DFT results

With HSE06 hybrid DFT, we obtain for the (010) surface of Mg5ZnO6 [Cmmm] (19.0 Å film) a calculated E$_{gap}$ of 3.9 eV.
With PBE0, we obtain for monoclinic Ta$_{2}$NbVO$_{10}$ [Pm, No. 6] a calculated E$_{gap}$ of 3.6 eV.